Computed values

According to Boltzmann equation in r2SCAN+U, Hf2MoO6 (Pbcn) (temperature: 300) has a mean width of the phonons, as a share of their frequency, in r2SCAN+U at 300 K of 1.4 % and a share of the lattice thermal conductivity that is tunnelling between modes at 300 K by the Boltzmann equation in r2SCAN+U of 6.34 %.
According to Boltzmann equation in r2SCAN+U, NbMoO5 (Cm) (temperature: 300) has a mean width of the phonons, as a share of their frequency, in r2SCAN+U at 300 K of 1.4 % and a share of the lattice thermal conductivity that is tunnelling between modes at 300 K by the Boltzmann equation in r2SCAN+U of 1.99 %.
At the Boltzmann equation in r2SCAN+U level, Cr5O12 (P21/c) (temperature: 300) shows a mean width of the phonons, as a share of their frequency, in r2SCAN+U at 300 K of 4.0 %.
At the Boltzmann equation in r2SCAN+U level, Cu3WO6 (Pa-3) (temperature: 300) shows a mean width of the phonons, as a share of their frequency, in r2SCAN+U at 300 K of 5.6 % and a share of the lattice thermal conductivity that is tunnelling between modes at 300 K by the Boltzmann equation in r2SCAN+U of 34.77 %.
According to Boltzmann equation in r2SCAN+U, La2MnHfO6 (P21/c) (temperature: 300) has a mean width of the phonons, as a share of their frequency, in r2SCAN+U at 300 K of 3.7 % and a share of the lattice thermal conductivity that is tunnelling between modes at 300 K by the Boltzmann equation in r2SCAN+U of 15.89 %.
According to Boltzmann equation in r2SCAN+U, mullite-type BiMn2O5 (temperature: 300) has a mean width of the phonons, as a share of their frequency, in r2SCAN+U at 300 K of 1.4 % and a share of the lattice thermal conductivity that is tunnelling between modes at 300 K by the Boltzmann equation in r2SCAN+U of 8.54 %.
According to Boltzmann equation in r2SCAN+U, Cu3Ta7O19 (P21/m) (temperature: 300) has a mean width of the phonons, as a share of their frequency, in r2SCAN+U at 300 K of 5.8 % and a share of the lattice thermal conductivity that is tunnelling between modes at 300 K by the Boltzmann equation in r2SCAN+U of 43.10 %.
According to Boltzmann equation in r2SCAN+U, K2NpO4 (I4/mmm) (temperature: 300) has a mean width of the phonons, as a share of their frequency, in r2SCAN+U at 300 K of 9.1 %.
According to Boltzmann equation in r2SCAN+U, NaPb2Mg2V3O12 (I41/acd) (temperature: 300) has a mean width of the phonons, as a share of their frequency, in r2SCAN+U at 300 K of 4.7 % and a share of the lattice thermal conductivity that is tunnelling between modes in r2SCAN+U at 300 K of 59 %.
According to Boltzmann equation in r2SCAN+U, delafossite CuScO2 (R-3m) (temperature: 300) has a mean width of the phonons, as a share of their frequency, in r2SCAN+U at 300 K of 1.5 % and a share of the lattice thermal conductivity that is tunnelling between modes at 300 K by the Boltzmann equation in r2SCAN+U of 0.60 %.
According to Boltzmann equation in r2SCAN+U, NdCr19O48 (R3) has a mean width of the phonons, as a share of their frequency, in r2SCAN+U at 300 K of 7.2 %.
At the Boltzmann equation in r2SCAN+U level, Ni2O3 (C2/m) (temperature: 300) shows a mean width of the phonons, as a share of their frequency, in r2SCAN+U at 300 K of 0.8 % and a share of the lattice thermal conductivity that is tunnelling between modes at 300 K by the Boltzmann equation in r2SCAN+U of 0.80 %.
According to Boltzmann equation in r2SCAN+U, Ag2BiNi2V3O12 (I41/acd) (temperature: 300) has a mean width of the phonons, as a share of their frequency, in r2SCAN+U at 300 K of 6.8 % and a share of the lattice thermal conductivity that is tunnelling between modes in r2SCAN+U at 300 K of 69 %.
According to Boltzmann equation in r2SCAN+U, alpha-HfW2O8 (temperature: 300) has a mean width of the phonons, as a share of their frequency, in r2SCAN+U at 300 K of 10.3 %.
According to Boltzmann equation in r2SCAN+U, SrNi7Al6O18 (P-1) (temperature: 300) has a mean width of the phonons, as a share of their frequency, in r2SCAN+U at 300 K of 1.7 % and a share of the lattice thermal conductivity that is tunnelling between modes at 300 K by the Boltzmann equation in r2SCAN+U of 15.32 %.
According to Boltzmann equation in r2SCAN+U, CmVO4 (P21/c) (temperature: 300) has a mean width of the phonons, as a share of their frequency, in r2SCAN+U at 300 K of 3.3 % and a share of the lattice thermal conductivity that is tunnelling between modes at 300 K by the Boltzmann equation in r2SCAN+U of 18.91 %.